We ran r2SCAN meta-GGA on Mg replacing In paired with Si replacing In (Mg<sub>In</sub>–Si<sub>In</sub>) in cubic In<sub>2</sub>O<sub>3</sub> (net charge 0, at the In lattice position having 6 O atoms 2.13 to 2.23 Å away) and found that its Bader partial charge q on one indium atom lying 4.6 Å from the defect center is 1.93 e and its Bader partial charge q on one indium atom lying 5.7 Å from the defect center is 1.92 e.
When a surface In atom (bonded to 4 O, and to Cl of the adsorbate; 1.3 Å below the adsorbate-free surface's top heavy atom) beside intact adsorbed TiCl4 on OH-terminated amorphous InGaZnO<sub>4</sub> (6.9 OH nm⁻²) (surface coverage 0.86 nm⁻²) is calculated with r2SCAN on r2SCAN+rVV10 geometries (remark: one small patch, and a learned potential made the glass; the surface is metastable, as it has a lower form; a bond of the surface opens), the In Bader charge (ground state) is 1.90 e and the QTAIM charge of In in the presence of the core hole, including the hole's charge is 2.31 e.